Computed values

Compound  Space group  Functional  Result
Au₂Ca₆Ir  P2₁/c  r2SCAN meta-GGA  D(E_F) with spin-orbit interaction 0.49 per eV per atom
Nb3Te5  P1  r2SCAN+rVV10  D(E_F) with spin-orbit interaction 0.25 per eV per atom
AsPdTe₄  P2/m  r2SCAN+rVV10  D(E_F) with spin-orbit interaction 0.52 per eV per atom
Sc3Mg3Pt2Au  P-62m  r2SCAN meta-GGA  D(E_F) with spin-orbit interaction 0.80 per eV per atom
HfZr5In2  Pbam  r2SCAN meta-GGA  D(E_F) with spin-orbit interaction 0.71 per eV per atom
CoGe₄Pt₃Y₂  P-4m2  r2SCAN meta-GGA  D(E_F) with spin-orbit interaction 0.45 per eV per atom
NbMoIrPt  Pmmm  r2SCAN meta-GGA  D(E_F) with spin-orbit interaction 0.48 per eV per atom
Ag₇Au₃Ga  P3m1  r2SCAN meta-GGA  D(E_F) with spin-orbit interaction 0.33 per eV per atom
Sc3PtN  Pnma  r2SCAN meta-GGA  D(E_F) with spin-orbit interaction 0.81 per eV per atom; binding energy per atom relative to free atoms (SOC included) 5.88 eV atom⁻¹
CrMnPt6  P4/mmm  r2SCAN meta-GGA  D(E_F) with spin-orbit interaction 1.14 per eV per atom; binding energy per atom relative to free atoms (SOC included) 5.10 eV atom⁻¹
SrPa2Cl11  I4/mcm  r2SCAN+rVV10  D(E_F) with spin-orbit interaction 0.80 per eV per atom
Ca₂Pt₆Si  C2/m  r2SCAN meta-GGA  D(E_F) with spin-orbit interaction 0.29 per eV per atom; binding energy per atom relative to free atoms (SOC included) 5.27 eV atom⁻¹
Ag₃Au₂In₂  C2/m  r2SCAN meta-GGA  D(E_F) with spin-orbit interaction 0.28 per eV per atom
NiPtSe₄  P2/m  r2SCAN+rVV10  D(E_F) with spin-orbit interaction 0.32 per eV per atom
Ba2AuAl7  P4mm  r2SCAN meta-GGA  D(E_F) with spin-orbit interaction 0.32 per eV per atom
B₂FeW₂  P4/mbm  r2SCAN meta-GGA  D(E_F) with spin-orbit interaction 0.35 per eV per atom; binding energy per atom relative to free atoms (SOC included) 6.80 eV atom⁻¹
Mg3Pt2  Immm  r2SCAN meta-GGA  D(E_F) with spin-orbit interaction 0.29 per eV per atom; binding energy per atom relative to free atoms (SOC included) 3.85 eV atom⁻¹
AuLa₆N  R-3  r2SCAN meta-GGA  D(E_F) with spin-orbit interaction 0.74 per eV per atom
Ba₃Bi₂O  Cmcm  r2SCAN+rVV10  D(E_F) with spin-orbit interaction 0.22 per eV per atom
Ir₄Ti₅V  Pmma  r2SCAN meta-GGA  D(E_F) with spin-orbit interaction 0.80 per eV per atom; binding energy per atom relative to free atoms (SOC included) 6.11 eV atom⁻¹
Au₂YZn₃  C2/m  r2SCAN meta-GGA  D(E_F) with spin-orbit interaction 0.38 per eV per atom
Mn₂Ni₃Pt₃  Pmmm  r2SCAN meta-GGA  D(E_F) with spin-orbit interaction 0.54 per eV per atom; binding energy per atom relative to free atoms (SOC included) 4.84 eV atom⁻¹
Pt₉SbTi₂  P4/mmm  r2SCAN meta-GGA  D(E_F) with spin-orbit interaction 0.60 per eV per atom
CuMnPtZn  F-43m  r2SCAN meta-GGA  D(E_F) with spin-orbit interaction 0.28 per eV per atom; binding energy per atom relative to free atoms (SOC included) 3.79 eV atom⁻¹